First-principles data

Formula	Space group	Case	Method	Remark	Result
monoclinic HfO2	-	Sr_{Hf}-Va_{O} pair, charge -1, spin 1/2, on the O site with 3 Hf at a mean 2.08 Å, about C1 symmetry, nucleus: Sr with 6 O at 2.27 to 2.54 Å, part of the defect, 3.74 Å from the atom with the most spin	HSE	-	quadrupole coupling eQVzz/h of ⁸⁷Sr 98.1 MHz; field-gradient asymmetry η 0.83; net spin on the atom (in its Voronoi cell) 0.160 electrons; net s spin on the atom (in its PAW sphere) 0.034 electrons; net p spin on the atom (in its PAW sphere) 0.011 electrons; net d spin on the atom (in its PAW sphere) 0.037 electrons
tetragonal SrTiO3	-	Ag_{Ti}, charge -2, spin 1/2, about Ci symmetry, nucleus: Sr with 12 O at 2.54 to 3.13 Å, 3.41 Å from the atom with the most spin, mean of 4 alike	HSE	some of the distortion may be the host's own	quadrupole coupling eQVzz/h of ⁸⁷Sr -18.0 MHz; field-gradient asymmetry η 0.88; net spin on the atom (in its Voronoi cell) -0.001 electrons; net d spin on the atom (in its PAW sphere) -0.001 electrons
hexagonal La2O3	-	Sr_{La}-H_{i} pair, charge -1, spin 1/2, about Cs symmetry, nucleus: Sr with 7 O at 2.44 to 2.87 Å and 1 H at 2.71 Å, part of the defect, 2.71 Å from the atom with the most spin	PBEsol on HSE06 geometries	this charge is never the stable one	quadrupole coupling eQVzz/h of ⁸⁷Sr 49.1 MHz; net spin on the atom (in its Voronoi cell) -0.001 electrons
ordered Hf0.5Zr0.5O2	Pc	Sr_{Hf}-W_{Hf} pair, polar orthorhombic phase, Hf and Zr in alternate (001) planes, charge +1, spin 1/2, about C1 symmetry, nucleus: Sr with 8 O at 2.31 to 3.04 Å, part of the defect, 2.32 Å from the atom with the most spin	PBEsol on HSE06 geometries	this charge is never the stable one	quadrupole coupling eQVzz/h of ⁸⁷Sr 27.3 MHz; net spin on the atom (in its Voronoi cell) 0.021 electrons